| compound | space group | functional | result |
|---|---|---|---|
| Ba₃In₂O₆ | I4/mmm | r2SCAN + SOC | valence spin splitting 0.00 meV; valence spin splitting coefficient α 0.00 eV Å; conduction spin splitting 0.00 meV; conduction spin splitting coefficient α 0.00 eV Å |
| K₂ZrV₂O₈ | P3̄ | r2SCAN + SOC | valence spin splitting 0.00 meV; valence spin splitting coefficient α 0.00 eV Å; conduction spin splitting 0.00 meV; conduction spin splitting coefficient α 0.00 eV Å |
| CsNaThF₆ | P3̄ | r2SCAN + SOC | valence spin splitting 0.00 meV; valence spin splitting coefficient α 0.00 eV Å; conduction spin splitting 0.00 meV; conduction spin splitting coefficient α 0.00 eV Å |
| Tl2Y2ZrSe6 | C2/m | r2SCAN + SOC | valence spin splitting 0.00 meV; valence spin splitting coefficient α 0.00 eV Å; conduction spin splitting 0.00 meV; conduction spin splitting coefficient α 0.00 eV Å |
| C₁₇H₁₂Cl₂N₂O₂Pb | P1̄ | r2SCAN + SOC | valence spin splitting 0.00 meV; valence spin splitting coefficient α 0.00 eV Å; conduction spin splitting 0.00 meV; conduction spin splitting coefficient α 0.00 eV Å |
| KPdCl₃ | C2/m | r2SCAN + SOC | valence spin splitting 0.00 meV; valence spin splitting coefficient α 0.00 eV Å; conduction spin splitting 0.00 meV; conduction spin splitting coefficient α 0.00 eV Å |
| LiCd2GaO4 | I-4 | r2SCAN + SOC | valence spin splitting 0.00 meV; conduction spin splitting 0.00 meV |
| zirconium tetrachloride | P2/c | r2SCAN + SOC | valence spin splitting 0.00 meV; valence spin splitting coefficient α 0.00 eV Å; conduction spin splitting 0.00 meV; conduction spin splitting coefficient α 0.00 eV Å |
| C₂₈H₃₄N₄O₂ | P1̄ | r2SCAN + SOC | valence spin splitting 0.00 meV; valence spin splitting coefficient α 0.00 eV Å; conduction spin splitting 0.00 meV; conduction spin splitting coefficient α 0.00 eV Å |
| Ag₂InF₅ | Pnma | r2SCAN + SOC | valence spin splitting 0.00 meV; valence spin splitting coefficient α 0.00 eV Å; conduction spin splitting 0.00 meV; conduction spin splitting coefficient α 0.00 eV Å |
| RbKAgP | P2₁/m | r2SCAN + SOC | valence spin splitting 0.00 meV; valence spin splitting coefficient α 0.00 eV Å; conduction spin splitting 0.00 meV; conduction spin splitting coefficient α 0.00 eV Å |
| PSeBr | P2₁/c | r2SCAN + SOC | valence spin splitting 0.00 meV; valence spin splitting coefficient α 0.00 eV Å; conduction spin splitting 0.00 meV; conduction spin splitting coefficient α 0.00 eV Å |